Simulation summary

Q: What does ωB97X-D3(BJ) give for the reaction ZrCl4(g) + SiHCl3(g) → Zr(SiCl3)Cl3(g) + HCl(g)?
A: The length of the reacting Zr–Cl bond in the first reactant is 2.31 Å, the Mayer bond order of the reacting Zr-Cl bond in the first reactant is 1.12, the q(Zr) (Hirshfeld, reactant 1) is 0.63 e, the H–Si interatomic distance for the bond undergoing reaction in the second reactant is 1.47 Å and the MBO(H–Si) for the reacting bond in the second reactant is 0.94.

Task: estimate the HSE06 (partly with r2SCAN force constants) + T-matrix and Boltzmann transport result for substitutional Cr (Cr_Si) in diamond cubic silicon (neutral, 2 unpaired electrons, 1e20 defects/cm³, 300 K, relaxation-time approximation) (remark: the same calculation in r2SCAN missed its lab check; leaves out scattering by the defect's spin or reorientation; from a small supercell, whose images affect the defect strongly).
Answer: vibrational frequency below which modes carry 50% of the phonon heat flux 1.5 THz and phonon mean free path ℓ at which the normalised accumulated κ is 50% 1800 nm

Task: estimate the harmonic transition-state theory on rev-vdW-DF2 result for the reaction Ti(CH3CH(CH3)O)(NH)* → Ti(CH3CH(CH3)O)* + NH* on N/Ti-terminated TiN(100) (remark: this method missed its lab check on barriers).
Answer: log10(kf/s⁻¹) at 200 °C -16.9, log10(kf/s⁻¹) at 300 °C -11.6, log10(kf/s⁻¹) at 400 °C -7.9 and log10 of the reverse reaction rate per site in s⁻¹ at unit coverages and 300 °C 9.8

Q: What does rev-vdW-DF2 give for the reaction (EtCp)* → cyclo[C(CHCH3)CHCHCHCH]* + H* on Al-terminated RuAl(100)?
A: The C–H distance in the transition state, breaking bond is 1.58 Å, the magnitude of the TS imaginary frequency with the slab atoms held fixed is 1178 cm-1, the net Bader charge of the adsorbate at the transition state is -1.41 e and the change in forward activation energy on including zero-point energy is -0.20 eV.

Task: estimate the RPBE//rev-vdW-DF2 result for O adlayer on the Si-terminated t-WSi2(112) surface (1.24 nm² cell) (remark: not checked against measurements; the surface itself rearranges; at best metastable in rev-vdW-DF2; may be far too high, as forms that rebuild the surface were set aside).
Answer: average formation energy per adsorbate at a coverage of 19.3 nm⁻², relative to gas-phase O2 -2.68 eV

Task: estimate the r2SCAN+rVV10 result for the reaction SiH2(NEt2)2 → C8H21N2Si* + H* (by C-H scission; SiH2(NEt2)2 = bis(diethylamino)silane) on bare Ru(0001) (1.57 nm² cell) (remark: this method missed its lab check on barriers; a lower path may exist; other bonds change too).
Answer: ETS relative to the separated reactants -3.67 eV and largest local barrier along the path, from an on-path minimum 0.64 eV

Task: estimate the optB88-vdW//rev-vdW-DF2 result for the reaction SiHCl3* → SiCl3* + H* on Si-terminated C49-TiSi2(021) (axes a < c < b) (remark: the same calculation in rev-vdW-DF2 missed its lab check).
Answer: Ea from the adsorbed reactant 0.25 eV and TS energy vs. gas-phase reactant -0.20 eV

Task: estimate the HISS + one-dimensional multiphonon theory with HSE06 coupling result for Ir in an interstitial position (Ir_i) in wurtzite gallium nitride (net spin 0 μB at charge +1 and 1 μB at charge 0) (remark: a lower electronic state was found; depends on where the coupling is taken; such values missed their lab check badly, and real capture can be far faster).
Answer: σp (direct multiphonon, 300 K, q = 0) 2.1e-21 cm²

Task: estimate the PBEsol on HSE06 geometries result for an N dangling bond (backed by two Si) with S in place of the N (charge 0; 2.1 Å into the amorphous SiO2 from the interface; nearest its centre are S at 0.0 Å, Si at 2.1 Å and Si at 2.1 Å) in a stack of model of the nitrided Si(001)–SiO2 interface (remark: atoms' shifts narrowly missed their lab check; one small model of the interface).
Answer: defect-induced initial-state Si 2p binding-energy shift averaged over 2 atoms 2.1 Å from the defect center 0.30 eV, defect-induced O 1s core-level binding energy shift (initial-state approximation, single atom at 2.9 Å from the defect centre, lower-valued of 2 groups there) -0.01 eV, defect-induced O 1s BE shift without final-state effects (one atom 2.9 Å from the defect center, higher signed value of the 2 site types there) 0.14 eV, defect-induced chemical shift of the oxygen 1s binding energy (initial state, one atom, 3rd highest value among 3 environments at 3.0 Å from the defect centre) -0.18 eV, initial-state ΔBE(O 1s) due to the defect (single atom, 2nd highest ΔBE of 3 site types 3.0 Å from defect center) 0.07 eV and initial-state contribution to the defect-induced O 1s binding-energy shift ΔEB of an individual atom 3.0 Å from the defect center (algebraically largest of 3 distinct shifts at that distance) 0.16 eV

Q: What does r2SCAN give for the Li–B complex (Li_Be–B_Be) in bromellite (beryllium oxide) (charge 0, Cs symmetry, atom: the defect's B, with 4 O as neighbours)?
A: The maximum eigenvalue of the atom's 3×3 on-site Hessian block (all other atoms frozen) is 32.9 eV/Å², the second-largest eigenvalue of the single-atom Hessian (all other atoms frozen) is 26.6 eV/Å² and the smallest eigenvalue of the on-site force-constant matrix with all other atoms held fixed is 25.6 eV/Å².

Task: estimate the r2SCAN+rVV10 result for a shorted capacitor of polar (Pca21) Hf0.5Zr0.5O2 (111) between Ru(0001) electrodes (6 cation planes thick, ordered alloy, hcp Ru strained to fit the film, abrupt single-domain model, polarization counted from cubic fluorite, with 1 O added for each outermost cation at its top interface, polarized away from the top interface, at the interface that the polarization points toward) (remark: not checked against measurements).
Answer: areal density of contacts between hafnium in the film and ruthenium in the electrode 13.3 per nm², shortest distance from a film hafnium atom to an electrode ruthenium atom 3.03 Å and average Hf(film)–Ru(electrode) contact distance 3.33 Å

Task: estimate the r2SCAN on r2SCAN+rVV10 geometries result for an interstitial O at the 180° domain wall on (010) in polar orthorhombic (Pca21) Hf0.5Zr0.5O2 (with the tetragonal pattern kept and the polar layers in register, cations ordered in planes that alternate along c, charge -2, defect at (0, 0, 0.5) of the non-polar parent's cell, one defect per 53 Å² of wall, wall moving with oxygen staying in its cation tetrahedron) (remark: not checked against measurements; the defect partly reverses its neighbours; the defect changes its form as the wall passes; a layer can be half reversed, so the wall's places are only nominal; the extra O can hold its layer partly reversed; the wall slides freely from some places; uncorrected for its images' field, which can attract the wall).
Answer: ΔE_barrier for the DW to pass the defect, overall, easier direction 0.486 eV and highest overall energy barrier for domain-wall motion past the defect in the harder direction 0.542 eV